{"compound": "Ti7VSi8", "space_group": "Pmmm", "system": "As-for-Si substitution (next to 4 Si, 7 Ti and 1 V), on 1 of 16 sublattice sites", "method": "r2SCAN+SOC", "density of states within about 0.4 eV of the Fermi level [states/eV per atom]": 0.597}
{"compound": "β-LiSn", "space_group": "I41/amd", "method": "HSEsol", "density of states within about 0.4 eV of the Fermi level [states/eV per atom]": 0.222}
{"compound": "Sr3MgAg8", "space_group": "Cm", "system": "neutral missing Ag atom (site 2 of 4), 36 atoms per supercell", "method": "HSEsol", "density of states within about 0.4 eV of the Fermi level [states/eV per atom]": 0.414}
{"compound": "Ta3Ru", "space_group": "Fm-3m", "system": "Fe-for-Ru substitution, on 1 of 8 sublattice sites", "method": "HSE06 hybrid DFT", "density of states within about 0.4 eV of the Fermi level [states/eV per atom]": 0.608}
{"compound": "Rh7Pd", "space_group": "Fm-3m", "system": "Au-for-Pd substitution, on 1 of 4 sublattice sites", "method": "GGA-PBEsol", "density of states within about 0.4 eV of the Fermi level [states/eV per atom]": 1.519}
{"compound": "Hf2PdNi3Al2", "space_group": "P-4m2", "system": "neutral Al antisite on the Hf site, 32 atoms per supercell", "method": "r2SCAN+rVV10", "density of states within about 0.4 eV of the Fermi level [states/eV per atom]": 0.562}
{"compound": "Pd7SnP2Te2", "space_group": "I4/mmm", "system": "Cl-for-Te substitution, on 1 of 4 sublattice sites", "method": "GGA-PBEsol", "remark": "doubtful: the average over energy may be far from the value at the Fermi level itself, and can even change the other way", "density of states within about 0.4 eV of the Fermi level [states/eV per atom]": 0.380}
{"compound": "Ti6C5F", "space_group": "C2/m", "system": "neutral C vacancy (site 2 of 3), 36-atom cell", "method": "r2SCAN+rVV10", "density of states within about 0.4 eV of the Fermi level [states/eV per atom]": 0.337}
{"compound": "Pt5B2", "space_group": "C2/c", "method": "HSE06 hybrid DFT", "density of states within about 0.4 eV of the Fermi level [states/eV per atom]": 0.282}
{"compound": "Hf5Zr2N7", "space_group": "I4/mmm", "method": "GGA-PBEsol", "density of states within about 0.4 eV of the Fermi level [states/eV per atom]": 0.301}
{"compound": "La6YS8", "space_group": "I4/mmm", "method": "r2SCAN+SOC", "density of states within about 0.4 eV of the Fermi level [states/eV per atom]": 0.448}
{"compound": "V2MoRu", "space_group": "P4/mmm", "system": "Ni-for-Ru substitution, on 1 of 8 sublattice sites", "method": "r2SCAN meta-GGA", "density of states within about 0.4 eV of the Fermi level [states/eV per atom]": 0.670}